DFT results

Formula, Symmetry, Case, Functional, Remark, Result, observed
(10-10)-oriented HfOs2 Laves phase surface, -, 4.5 Å film, r²SCAN, -, work function 4.1 eV, -
(100)-oriented D022 VNi3 surface, -, 5.2 Å film, GGA-PBEsol, -, average nearest-neighbour interatomic distance 2.410 Å; distance between the top and bottom atomic planes of the slab 3.386 Å; shortest interatomic contact 2.402 Å, -
Cs2CuF6, #225, "neutral N interstitial, 36-atom cell", DFT-LDA, -, electronic density of states near the Fermi level (within about 0.4 eV) 0.482 states/eV per atom; spin polarisation in the vicinity of the Fermi level 24.09 %; total spin moment per cell 0.843 μB; maximum atom-resolved spin moment 0.732 μB, -
Ni6BSi2, P-62m, -, GGA-PBEsol, -, calculated density 7.761 g/cm3; average nearest-neighbour interatomic distance 2.212 Å; cell length a 6.085 Å; unit-cell edge length c 2.797 Å; avg. distance from Ni to its 2 NNs 2.196 Å, "a = 6.105, c = 2.895 Å (Fe2P type)"
(111)-oriented silicon surface, -, "6.3 Å film, hydrogen-capped", r²SCAN, -, ionisation energy 5.1 eV, -
Ni3Au2Ag3Sn4, #10, -, r²SCAN, doubtful: it includes the strain energy of another functional's geometry, enthalpy of formation 0.0 eV per atom, -
Mo4SeS3Te4, -, sheet, GGA-PBE, -, electron effective mass 0.73 mₑ, -
B2PN, #115, "substitutional Si on the B site, 6.25% Si", HSE, -, theoretical maximum bandgap in the neighbourhood of the Fermi energy 0.716 eV; theoretical ε(lowest unoccupied) − ε(highest occupied) 0.000 eV, -